## 6-atom Ru cluster adsorbed on Si(111) whose top Si atoms each carry one CH₃, lowest-energy structure found, unreacted with the surface
r²SCAN+rVV10 results
remark: this method missed its lab check
energy per atom relative to the bulk metal: 3.21 eV
binding energy per atom against free atoms (positive if bound): 3.46 eV

## a 4-atom Pd cluster on Cu(111), lowest form found, unreacted with the surface
RPBE results
remark: the same calculation in r2SCAN+rVV10 missed its lab check; a larger cell may hold a lower, longer shape; this method wrongly makes the bulk metal magnetic
energy per atom relative to the bulk metal: 0.31 eV

## 6-atom Mo nanocluster on the (101) face of α-cristobalite SiO₂ carrying 2.4 Me3SiO groups/nm² and 2.4 OH groups/nm², lowest-energy structure found, unreacted with the surface
rev-vdW-DF2 results
remark: the same calculation in r2SCAN+rVV10 missed its lab check; may include a change of the surface itself; an atom lies within the surface; rests on an intact structure that is metastable against reacting with the surface
energy per atom relative to the bulk metal: 2.91 eV
binding energy per atom against free atoms (positive if bound): 3.85 eV
energy to split into adsorbed clusters of 4 and 2 atoms: 4.71 eV
energy to split into adsorbed clusters of 3 and 3 atoms: 6.47 eV

## clean Ti-terminated TiN(111) surface with an adsorbed Ir_2 cluster, lowest-energy structure found, unreacted with the surface
r²SCAN+rVV10 results
remark: this method missed its lab check; the slab's magnetism may be an artefact
energy per atom relative to the bulk metal: -0.32 eV
binding energy per atom against free atoms (positive if bound): 7.89 eV